Q: What does a learned potential, on a structure that the potential relaxed and DFT didn't give for Na2Mg2OS2 [I4/mmm, No. 139]?
A: The volume after relaxation with a machine-learning interatomic potential instead of DFT is 16.29 Å^3/atom, the MLIP formation energy (MLIP-relaxed structure, no DFT relaxation) is -1.896 eV/atom and the MLP-predicted formation energy with respect to competing phases for a structure relaxed by the MLP only, without DFT is 44 meV per atom.

Task: estimate the DFT (r2SCAN) result for calcium rhodium germanide (Ca3Rh4Ge13) [Pm-3n, No. 223].
Answer: modulus of elasticity in shear 49 GPa and Young's modulus E 127 GPa

Q: What does vdW-DF-cx give for strontium calcium nitride (SrCaN) [P3m1, No. 156]?
A: The mass density is 3.04 g/cm3, the ΔE vs. competing phases is 18 meV per atom and the electronic density of states at the Fermi level N(E_F) is 0.30 per eV per atom.

Task: estimate the r²SCAN+U result for the (100) surface of barium titanium oxide (Ba3TiO5) [P4/ncc, No. 130].
Answer: γ_surf 0.67 J m⁻²

Task: estimate the DFT (r2SCAN) result for RbPb26Se26F [Fm-3m].
Answer: magnetization M 0.00 μB per atom

Task: estimate the DFT (r2SCAN) result for the (0001) surface of titanium silver carbide (Ti2AgC) [P-3m1, No. 164] (remark: on (0001), next to Ag).
Answer: H2O dissociation barrier starting from the gas-phase molecule at the r2SCAN level 1.21 eV, E_a(H2O* dissociation, r2SCAN) 1.49 eV and r²SCAN transition state energy for dissociative chemisorption of H2O 1.21 eV

Task: estimate the DFT (r2SCAN) result for Lu2(CN2)3 [R-3c, No. 167].
Answer: bulk modulus B 85 GPa

Q: What does r²SCAN+U give for Ag6Mn5PoF36 [P1, No. 1]?
A: The ΔE_f is -2.05 eV/atom.

Task: estimate the DFT (r2SCAN) result for the Li-Cu-Al compound LiCuAl [Imma, No. 74].
Answer: V/N 14.8 Å^3/atom

Task: estimate the DFT (r2SCAN) result for the (010) surface of titanium tantalum gold boride (TiTaAuB) [Cmcm, No. 63] (remark: on (010), O next to Ti, H to Au and Ti).
Answer: H2O dissociation barrier starting from the gas-phase molecule at the r2SCAN level 0.83 eV, E_a(H2O* dissociation, r2SCAN) 1.11 eV, r²SCAN transition state energy for dissociative chemisorption of H2O 0.83 eV and r2SCAN final-state (FS) energy of H2O split into neighbouring adsorbates -0.42 eV

Task: estimate the DFT (r2SCAN) result for Ca2La2MgC9 [Pn-3m].
Answer: modulus of elasticity in shear 53 GPa and Young's modulus E 135 GPa

Q: What does r²SCAN+rVV10 give for pyrochlore Tm2Pt2O7 (remark: 4f moments left out)?
A: The magnetization M is 0.00 μB per atom.

Task: estimate the r²SCAN+rVV10 result for Rb2Cd2AsI3 [P-4m2, No. 115].
Answer: magnetization M 0.00 μB per atom

Task: estimate the r²SCAN+rVV10 result for Cs3B3Te2Se4 [C2/c, No. 15].
Answer: ⟨γ⟩_Wulff 0.20 J m⁻², Wulff area fraction of the main facet family 24 %, flatness of the crystal's equilibrium form 1.07, Wulff shape elongation 1.05, sphericity of the Wulff shape 0.93 and formation energy E_f of 5 nm NPs -0.606 eV/atom

Q: What does HSE06+D3 give for P2O3 [P-1]?
A: The computed bandgap is 1.79 eV.

Q: What does the study of a defect (r²SCAN+rVV10, against HSE06's band edges, with one trapped carrier's self-interaction removed) give for As on Se's site in Cd3Se2S [Cc]?
A: The formation energy of the defect with the Fermi level at mid-gap, under growth conditions that favour it is 1.02 eV.

Task: estimate the r²SCAN+rVV10 result for magnesium nitride (Mg2N) [P63mc, No. 186].
Answer: mass density 2.25 g/cm3, ΔE vs. competing phases 158 meV per atom, cohesive energy (E_coh) 3.45 eV/atom and electronic density of states at the Fermi level N(E_F) 0.24 per eV per atom

Task: estimate the rev-vdW-DF2 result for As2Te2Se [R-3m].
Answer: mass density 6.03 g/cm3 and ΔE vs. competing phases -15 meV per atom

Task: estimate the DFT (r2SCAN) result for NiAs-type MgTe [P63/mmc, No. 194].
Answer: modulus of elasticity in shear 24 GPa and Young's modulus E 62 GPa

Task: estimate the derived from HSE06, and from a hydrogen-like model (on r²SCAN+rVV10's band mass), and from the study of a defect (r²SCAN+rVV10, against HSE06's band edges) result for Cl on S's site in Ag2TiS3 [Cmce].
Answer: formation energy of the donor in its ionized state for E_F at the bottom of the conduction band 0.71 eV

Q: What does DFT (r2SCAN) give for rubidium tungsten oxide (RbW2O6) [Pmma, No. 51]?
A: The modulus of elasticity in shear is 70 GPa and the Young's modulus E is 182 GPa.

Task: estimate the DFT (r2SCAN) result for palladium zinc silicide (Pd2ZnSi) [P21, No. 4].
Answer: V/N 14.0 Å^3/atom

Q: What does r²SCAN+rVV10 give for the La-Ir compound La4Ir11 [P-3m1, No. 164]?
A: The ΔE_f is -0.59 eV/atom.

Q: What does DFT (r2SCAN) give for Zr3Ta6PbSnC7 [P3m1, No. 156]?
A: The mass density is 11.34 g/cm3, the ΔE vs. competing phases is 75 meV per atom, the cohesive energy (E_coh) is 7.58 eV/atom and the electronic density of states at the Fermi level N(E_F) is 0.32 per eV per atom.